Calculated properties

formula; symmetry; system; method; remark; V_rel (q = +1, EF = VBM) [Å^3]; defect relaxation volume in charge state +1 at EF = E_CBM [Å^3]
monoclinic HfO2; P21/c; In on Hf's site next to interstitial Li, in its lowest form at each charge; DFT-HSE06; not checked against measurements; 6.2; 6.2